Simulation summary

[DFT-r2SCAN] BaMn₂P₂ (space group #139) (remark: in its own antiferromagnetic order): magnetic moment per atom = 0.0 Bohr magnetons per atom
[PBE0] Na2CdGe2Se6 (space group Cc): a-axis lattice constant = 7.757 Å, lattice parameter b = 13.294 Å, lattice parameter c = 12.243 Å, β = 98.79 degrees
[BLYP] chalcopyrite AgFeSe₂ (remark: in its own antiferromagnetic order): magnetic moment per atom = 0.0 Bohr magnetons per atom
[rev-vdW-DF2] iseite (Mn₂Mo₃O₈): magnetic moment per atom = 0.0 Bohr magnetons per atom